Compound; Space group; Method; Volume per atom [Å3/atom]
V₆CrOs₃Ru₂ intermetallic; #71; HSE06 hybrid DFT; 13.0